At the r2SCAN on r2SCAN+rVV10 geometries level, an I atom (in a molecule with no bond to the surface; bonded to Hf; one of 4 alike) of intact adsorbed HfI4 on Ru(0001) with 1 ML of H in fcc sites (θ = 0.99 nm⁻²) (remark: a charge-transfer final state, so the main line may lie higher) shows a Bader charge of I (with the core hole, counting its charge) of 0.07 e and an adsorbate's gain of Bader electrons with the core hole (which overstates the charge transfer) of 0.55.